Simulation summary

## Zr2TaOs5B2 in P4/mbm
r2SCAN results
bulk modulus B0: 298 GPa

## ScSi2 in Cmcm
r2SCAN results
bulk modulus B0: 93 GPa

## MgZn2-type YRe2, NSP calculation
r2SCAN results
bulk modulus B0: 214 GPa

## Nb3SiC in Cmcm
r2SCAN results
bulk modulus B0: 231 GPa